gas-phase dissociative ionization e⁻ + AlMe(NH3) → AlMe⁺ + NH3 + 2 e⁻; PBE0-D3(BJ)//ωB97X-D3(BJ) (remark: not checked against measurements); thermodynamic threshold (T = 0 K) 8.11 eV
substitutional nitrogen impurity (N_O) in amorphous Ga2O3, site: O, original bonds: O–Ga 1.85 Å, O–Ga 1.85 Å, O–Ga 1.96 Å; HSE06 hybrid DFT (remark: a learned potential made the glass; not checked against measurements, and a related check on crystals missed; one site in one model); E(+/-) - E_VBM 2.30 eV
dipalladium silicide (P-62m, no. 189), freestanding [0001]-oriented nanowire, 0.45 nm in diameter,, 4 atoms/cell, cell formula Pd2Si2, competing magnetic solution, m_max = 0.14 μ_B, Σm_i = 0.5 μ_B; r2SCAN meta-GGA (remark: partly reconstructed from the ideal cut); energy per 4-atom cell relative to the nonmagnetic state 0.055 eV
interstitial metal atom, Tl, in a-SiN:H with hydrogen concentration of 20 at.%, total cell charge +1, mean over cells of the lowest-energy site; r2SCAN meta-GGA (remark: the glass is a bond-switching model; the guest binds to a flaw of the glass in some cells); Bader charge on the Tl atom 0.71 e; M_tot 0 μB
H/Si(110) at 1 ML coverage (one H atop each surface Si), band of the antisymmetric Si-C stretch of CH3 bonded to Si (mixed with the rock of CH3 bonded to Si; one mode per cell) at the reacting site after the step Si-H* + SiMe3(NMe2) → Si-SiMe3* + HNMe2, A_cell = 1.3 nm²; DFT (PBEsol) (remark: not checked against measurements; the product may have lower forms; rough, from few k-points); total in-plane IR intensity per cell (both components added) 3.4 km/mol
amorphous multicomponent oxide with In, Ga and Zn cations in a mole ratio of 4:2:3, In atom (neighbours O at 2.13, 2.20, 2.21, 2.26, 2.26 and 2.33 Å; nearest metal Zn at 3.10 Å; 4.94 Å from the defect) at an O vacancy (charge +1; the missing O was bonded to 3 In and 1 Zn; nearest metals Zn at 2.0 Å, In at 2.1 Å, In at 2.5 Å, In at 3.0 Å and Zn at 3.6 Å); LAK on r2SCAN geometries (remark: not checked against measurements; a learned potential made the glass; it may ionize in a larger cell; the isotropic part lacks core polarization; this form is never the stable one in HSE06); isotropic hyperfine interaction with the indium-115 nucleus 172 MHz; ¹¹⁵In A-tensor principal value (smallest by absolute value) 167 MHz; middle eigenvalue of the In-115 hyperfine matrix (ordered by magnitude) 168 MHz; ¹¹⁵In hyperfine coupling tensor principal component (largest in magnitude) 180 MHz
CH3C(C)CH* → CH3C(C)C* + H* on Ru(10-15); optB88-vdW//rev-vdW-DF2 (remark: not checked against measurements); reaction energy at infinite separation of the adsorbed species 0.36 eV
amorphous multicomponent oxide with In, Ga and Zn cations in a mole ratio of 3:1:2, O atom (bonded to 1 In, 1 Ga and 1 Zn at 1.80 to 2.04 Å), quenched structure 7, no defects; r2SCAN with semicore states (remark: such values missed their lab check; a learned potential made the glass); ¹⁷O NMR quadrupolar coupling parameter C_Q 5.51 MHz